a-InGaZnO₄ obtained at a quenching rate of 270 K ps⁻¹, O atom (bonded to 2 In, 1 Ga and 1 Zn; to 2 In and 1 Ga without the defect; 4.00 Å from the defect) at interstitial H (charge +1; as a hydroxyl; nearest metals Zn at 2.6 Å, Zn at 2.6 Å, Zn at 2.7 Å, In at 2.9 Å and Ga at 3.1 Å); LAK on r2SCAN geometries (remark: such values missed their lab check; a learned potential made the glass); ¹⁷O C_Q 2.81 MHz